DFT results

DFT (r2SCAN) gives Cr2MnGe (space group P4/mmm, tetragonal) a net spin moment of 0.88 μB per atom. DFT (r2SCAN) gives NbMoN2 (space group P-6m2) a crystallographic density D_x of 8.60 g/cm3, a ΔE vs. competing phases of 101 meV/atom, an energy of cohesion of 6.24 eV atom⁻¹ and a density of states at the Fermi level of 0.46 per eV per atom. DFT (r2SCAN) gives Ni2CuSi2 (space group Cmcm) a mean atomic volume of 11.5 Å3/atom. DFT (r2SCAN) gives PbVO3 (space group P4mm) a bulk modulus B of 65 GPa. DFT (r2SCAN) predicts that Sc4NbS8 (space group R-3m, rhombohedral) has a mean atomic volume of 20.6 Å3/atom. DFT (r2SCAN) gives Sr3NiZn2Sb4 (space group Cm) a net spin moment of 0.00 μB per atom. DFT (r2SCAN) predicts that BaHgGe2O6 (space group P-1, triclinic) has a mean atomic volume of 16.1 Å3/atom. r²SCAN+U gives Be4VO5 (space group P3m1, trigonal) a calculated direct band gap of 2.12 eV. r²SCAN+rVV10 gives 1T-ZrSe2 (space group P-3m1, trigonal) a calculated E_gap of 0.59 eV. Experiment gives ZrSe2 (P-3m1) a band gap of 1.1 eV (1T). r²SCAN+rVV10 gives Mg9FeO10(OH)2 (space group P3m1) a magnetisation with non-collinear order allowed of 0.00 T and a net moment per magnetic atom from an unconstrained noncollinear calculation of 0.00 μ_B. r²SCAN+rVV10 predicts that NiSnSb2S6 (space group P-3m1, trigonal) has a mean atomic volume of 21.7 Å3/atom. r²SCAN+U predicts that Zn2CoF6 (space group P-421m) has a net spin moment of 0.00 μB per atom.